Q: What does r2SCAN meta-GGA give for orthorhombic yttrium gold germanide Y₂AuGe₃ in No. 69?
A: The small-sphere absorption in water over the 400–700 nm range is 15 μm²/μm³ and the small-sphere absorption in water over the 700–1350 nm range is 4.6 μm²/μm³.

Task: estimate the r2SCAN meta-GGA result for Na2CuAsS4 in I-4.
Answer: mean net atomic charge of Na from Bader analysis 0.87 e, mean net atomic charge of Cu from Bader analysis 0.56 e, mean net atomic charge of As from Bader analysis 1.13 e and mean net atomic charge of S from Bader analysis -0.86 e

Q: What does r2SCAN+rVV10 give for monoclinic potassium titanium sulfide K₅Ti₂S₆ in No. 15?
A: The principal EFG component V_zz at the Ti site is -2.35 ×10²¹ V/m², the EFG asymmetry parameter η at the Ti site is 0.39, the Ti quadrupolar coupling constant C_Q (absolute value) is 14.0 MHz and the position of the highest-frequency peak in the titanium NQR spectrum is 2.96 MHz.

Q: What does r2SCAN meta-GGA give for orthorhombic lanthanum palladium antimonide La₃Pd₄Sb₄ in No. 71?
A: The imaginary part of the dielectric constant due to interband transitions at 3 eV is 14 and the imaginary part of the dielectric constant due to interband transitions at 5 eV is 7.8.